r2SCAN on HSE06 geometries predicts that an yttrium atom occupying an aluminum lattice site next to a boron atom occupying an aluminum lattice site in AlN (charge +1, spin 1/2, about Cs symmetry, nucleus: Al with 4 N at 1.87 to 1.89 Å, 4.61 Å from the atom with the most spin, mean of 2 alike) has a ²⁷Al CQ of -1.46 MHz and a Voronoi atomic spin population ρ of 0.004 electrons.
HSE gives C on O's site next to C on O's site in α-Al2O3 (R-3c) (charge -1, spin 1/2, about C1 symmetry, nucleus: Al with 3 O at 1.79 to 1.84 Å and 2 C at 1.93 to 1.95 Å, 1.95 Å from the atom with the most spin) a ²⁷Al CQ of -12.7 MHz, a nuclear quadrupole coupling asymmetry η of 0.65, a Voronoi atomic spin population ρ of 0.095 electrons, an integrated s spin density inside the atomic PAW sphere of 0.001 electrons, an integrated p spin density inside the atomic PAW sphere of 0.034 electrons and an integrated d spin density inside the atomic PAW sphere of 0.028 electrons.